Simulation summary

C3H9AsN6O4 [P-1]; HSE06; computed band gap: 5.65 eV
AlC2InNb4 [P-6m2, #187]; r2SCAN; computed band gap: 0.00 eV
BiHgKSr [F-43m, #216]; HSE06; computed band gap: 1.07 eV
Ca3CeNp2P6 [C2/m]; HSE06; computed band gap: 1.01 eV
CoIrSe6 [P-1, #2]; r2SCAN; computed band gap: 0.00 eV
ordered Sn0.5Ge0.5S [Pmm2, #25]; r2SCAN; computed band gap: 0.00 eV
F8K6Mn [Fm-3m, #225]; HSE06; computed band gap: 4.55 eV
Sr4Mg3 [I4/mmm]; r2SCAN; computed band gap: 0.00 eV